When 1T-vanadium(IV) selenide in No. 164 (shear strain of +3% between the [1-100] and [11-20] directions) is calculated with r2SCAN+D3(BJ), the density of states within about 0.2 eV of the Fermi level is 0.428 states/eV per atom, the mean Fermi velocity is 2.306 10⁵ m/s, the spin polarisation near the Fermi level is 78.40 %, the largest spin moment on one atom is 1.312 μB, the energy relative to the unstrained cell is -0.186 meV/atom and the shear stress is 0.407 GPa. We ran r2SCAN+rVV10+SOC on rhombohedral F6PdPt in No. 148 and found that its formation energy is -1.43 eV per atom. When orthorhombic Cl5SbSr4 in No. 71 is calculated with BLYP (remark: without LO-TO splitting), the highest zone-center phonon is 182 cm⁻¹. We ran GGA-PBEsol on TaAl2 in Cmcm (remark: doubtful) and found that its Drude plasma energy (mean over directions) is 4.324 eV and its resistivity times mean free path, ρλ (mean over directions) is 17.17 10⁻¹⁶ Ω m².